P on Si's site with added H near the interface of SiO2 on Si0.75Ge0.25(001) strained to Si, 3.5 Å into the Si0.75Ge0.25 from interface 1; DFT-r2SCAN (remark: one site in one model; a metastable level in HSE06; the passivant doesn't stay bonded at the defect; the same calculation in HSE06 missed its lab check); defect transition level (+2/+1) above EV of Si0.75Ge0.25 0.00 eV